At the r2SCAN+rVV10 level, K2PrI5 (Pnma) shows a heat of formation of -1.71 eV atom⁻¹. At the r2SCAN level, CaGa$_{2}$Mg$_{2}$Zn$_{2}$ (R-3m) shows a heat of formation of -0.31 eV atom⁻¹. According to r2SCAN, B$_{6}$Hf$_{5}$ (Cmmm) has a heat of formation of -0.86 eV atom⁻¹. At the r2SCAN level, Al$_{3}$CuHf$_{3}$Pd$_{2}$ (P-62m) shows a heat of formation of -0.64 eV atom⁻¹.